1. 4H-carborundum, defect pair of a vanadium-on-Si substitution and H at an interstitial site, 4H polytype, charge 0, spin 1, on the quasi-cubic site of Si, about Cs symmetry, nucleus: Si with 4 C at 1.84 to 1.90 Å, 3.15 Å from the atom with the most spin, mean of 2 alike: HSE (remark: the isotropic part lacks core polarization) isotropic part of the ²⁹Si hyperfine tensor -7.07 MHz, b(²⁹Si) (A∥ = a + 2b) -0.58 MHz
2. tetragonal dititanium nitride in P4_2/mnm, Fe diffusion by exchange with a vacancy, on Ti's site, paired with a vacancy of Ti: optB86b-vdW on r²SCAN geometries magnetic moment of the iron atom in the minimum-energy configuration 1.21 μB
3. reaction Rh(C2H4)2(acac)* → Rh(CH3C(O)CHC(CH2)O)(C2H4)2* + H* on Rh(211) precovered with 11.2 B per nm², 1.78 nm² cell, acac: acetylacetonate: harmonic transition-state theory on rev-vdW-DF2 (remark: this method missed its lab check on clean surfaces' barriers; may be too fast, as any rise to the separated fragments isn't counted) log10 k_fwd (s⁻¹) at 200 °C 7.3, log10 k_fwd (s⁻¹) at 300 °C 8.3, log10 k_fwd (s⁻¹) at 400 °C 9.0, log10 of the fraction of gas-phase collisions with the surface that lead to reaction at 300 °C 0.0
4. AlN(10-10) surface with one OH on every surface Al atom and one H on every surface N atom, etch step *Al + *NH + HCl(g) + H2O(g) → *Al-Cl + *NH-H + H2O(g) (HCl splitting its H-Cl bond over Al and NH, with H2O as the proton's relay), 0.93 nm² cell: r²SCAN+rVV10 (remark: the saddle covers only a later part of the step; the surface is metastable, as it has a lower form) ZPE correction to the activation energy from the adsorbed state 0.04 eV, zero-point energy difference, transition state minus isolated reactants 0.19 eV
5. SnGeSeTe monolayer of the SnS structure type whose top side carries Ge and Se and whose bottom side carries Sn and Te, in a form with the polar displacement turned along the zigzag axis, on the polar form's lattice: GGA-PBEsol (remark: not checked against measurements; the gap closes away from the polar form, so it's sensitive to the k-mesh) energy relative to the polar phase 120.07 meV per 4-atom cell
6. reaction MoH2Cp2* → MoH2(cyclo[CCHCHCHCH])(Cp)* + H* on Mo(110): optB88-vdW//rev-vdW-DF2 (remark: the same calculation in rev-vdW-DF2 missed its lab check; it probably has a faster way to split) apparent activation barrier, referenced to the gas-phase reactant -3.40 eV
7. reaction IrCp(CO)2* → Ir(cyclo[CCHCHCHCH])(CO)2* + H* on Ir(211) precovered with 5.5 H per nm², 1.82 nm² cell: r²SCAN+rVV10//rev-vdW-DF2 (remark: the same calculation in rev-vdW-DF2 missed its lab check on clean surfaces' barriers) apparent activation barrier, referenced to the gas-phase reactant -3.52 eV, ΔETS relative to the clean surface (gas-phase reference for both) 1.30 eV
8. amorphous In-Zn mixed oxide with a molar In-to-Zn ratio of 1:3, Zn atom (bonded to 4 O at 1.92 to 2.07 Å), defect-free, quenched sample 6: HSE06 on r²SCAN geometries (remark: such values missed their lab check; a learned potential made the glass) ⁶⁷Zn NMR quadrupolar coupling parameter C_Q -23.9 MHz
9. near-interface Ga vacancy, SiO2 on the polar faces of GaN, 6.0 Å into the GaN from interface 1, the Ga face, (0001), of GaN against SiO2, at a site bonded to 4 N: HSE (remark: one site in one model; the defect moves or rebonds away from this site) total spin moment in charge state +4 1 μB, shortest N···N separation across the vacancy, charge state +4 1.42 Å, peak single-atom spin from Hirshfeld population analysis, on N, in the +4 charge state 0.42 μB
10. Si(111) with a full top-site F termination (one F per top Si atom) after adsorbing 5.2 F per nm², reaction F(g) → F(surface), 1.15 nm² cell: HSE06//r²SCAN+rVV10 (remark: r2SCAN+rVV10 missed its lab check on metals; a rebuilt layer, which a real surface needn't reach) average reaction energy from zero to this coverage -4.52 eV
11. amorphous Ga-Zn oxide (Ga:Zn = 1:2), Ga atom (bonded to 4 O; 3.52 Å from the defect) at an O vacancy with one H 4.0 Å away (charge -1; as H on metal; the missing O was bonded to 1 Ga and 2 Zn; the metals nearest to the vacant site are Zn at 1.4 Å, Zn at 1.7 Å, Ga at 2.1 Å, Ga at 3.1 Å and Zn at 3.2 Å): r²SCAN (remark: such values missed their lab check; a learned potential made the glass; metals trap two of the electrons, and in HSE06 such forms are almost never as stable as charge +1) gallium-71 quadrupolar coupling C_Q 14.5 MHz, quadrupolar asymmetry parameter ηQ 0.44
12. reaction Ti(CH3)2(Cp)* → Ti(CH3)(Cp)* + CH3* on Si/Ti-terminated Ti5Si3(0001): harmonic transition-state theory on optB88-vdW//rev-vdW-DF2 (remark: the same calculation in rev-vdW-DF2 missed its lab check on barriers; the program warned about an electronic state; the barrier may be far too high, as the path may not begin at the reactant's lowest pose) log10 k_fwd (s⁻¹) at 200 °C 7.6, log10 k_fwd (s⁻¹) at 300 °C 8.4, log10 k_fwd (s⁻¹) at 400 °C 9.0, log10 kb (s⁻¹ per site, unit coverages) at 300 °C 1.9